crystal & space group & method & result \\
\hline
As2 Co2 Sr1 & #139 & DFT (r2SCAN) & elastic constant (C11) 158 GPa; elastic constant (C12) 25.7 GPa; elastic constant (C13) 57.2 GPa; elastic constant (C33) 87.5 GPa; elastic constant (C44) 40.0 GPa; elastic constant (C66) 54.3 GPa \\
Ca2 Mn1 N3 & #2 & DFT (r2SCAN) & elastic constant (C24) 6.4 GPa; elastic constant (C25) -2.1 GPa; elastic constant (C26) 6.5 GPa; elastic constant (C34) 17.1 GPa; elastic constant (C35) 7.3 GPa; elastic constant (C36) 1.8 GPa \\
ZnCrTiS4 & Imma & DFT (r2SCAN) & elastic constant (C44) 46.3 GPa; elastic constant (C55) 43.8 GPa; elastic constant (C66) 29.8 GPa \\
Ca1 O4 Y1 & #8 & DFT (r2SCAN) & elastic constant (C46) 10.0 GPa \\
C12H10Cl2N2O6 & P-1 & r²SCAN+rVV10 & elastic constant (C24) -2.4 GPa; elastic constant (C25) 6.0 GPa; elastic constant (C26) -3.4 GPa; elastic constant (C34) -2.3 GPa; elastic constant (C35) 6.1 GPa; elastic constant (C36) -2.6 GPa \\
NpAsSe & P21/m & DFT (r2SCAN) & elastic constant (C11) 122 GPa; elastic constant (C12) 51.5 GPa; elastic constant (C13) 31.6 GPa; elastic constant (C22) 139 GPa; elastic constant (C23) 39.0 GPa; elastic constant (C33) 117 GPa \\
ordered MgSe$_{0.75}$S$_{0.25}$ & #31 & r²SCAN+rVV10 & elastic constant (C11) 78.7 GPa; elastic constant (C12) 44.8 GPa; elastic constant (C13) 38.0 GPa; elastic constant (C22) 78.6 GPa; elastic constant (C23) 38.1 GPa; elastic constant (C33) 79.2 GPa \\
Fe3Co4Al & P4/mmm & DFT (r2SCAN) & elastic constant (C11) 387 GPa; elastic constant (C12) 78.1 GPa; elastic constant (C13) 147 GPa; elastic constant (C33) 310 GPa; elastic constant (C44) 156 GPa; elastic constant (C66) 85.2 GPa \\
Ta5 V1 W6 & #71 & DFT (r2SCAN) & elastic constant (C11) 346 GPa; elastic constant (C12) 195 GPa; elastic constant (C13) 223 GPa; elastic constant (C22) 372 GPa; elastic constant (C23) 199 GPa; elastic constant (C33) 347 GPa \\
Mn1 Mo6 Te6 & #12 & r²SCAN+rVV10 & elastic constant (C46) 3.3 GPa \\
La3CS2 & C2/c & DFT (r2SCAN) & elastic constant (C46) -0.3 GPa \\
Ga1 V6 Zn1 & #38 & DFT (r2SCAN) & elastic constant (C44) 52.3 GPa; elastic constant (C55) 53.8 GPa; elastic constant (C66) 53.4 GPa \\
I1 Pr3 S8 Si2 & #15 & DFT (r2SCAN) & elastic constant (C11) 83.5 GPa; elastic constant (C12) 37.0 GPa; elastic constant (C13) 30.3 GPa; elastic constant (C22) 78.7 GPa; elastic constant (C23) 44.4 GPa; elastic constant (C33) 94.6 GPa \\
SnGe2O6 & C2/c & DFT (r2SCAN) & elastic constant (C11) 138 GPa; elastic constant (C12) 57.2 GPa; elastic constant (C13) 19.5 GPa; elastic constant (C22) 146 GPa; elastic constant (C23) 55.0 GPa; elastic constant (C33) 158 GPa \\
La5Se5S & C2/m & r²SCAN+rVV10 & elastic constant (C11) 112 GPa; elastic constant (C12) 22.7 GPa; elastic constant (C13) 42.9 GPa; elastic constant (C22) 165 GPa; elastic constant (C23) 21.8 GPa; elastic constant (C33) 112 GPa \\
Fe1 Sc1 Zr2 & #71 & DFT (r2SCAN) & elastic constant (C44) 53.3 GPa; elastic constant (C55) 51.8 GPa; elastic constant (C66) 38.5 GPa \\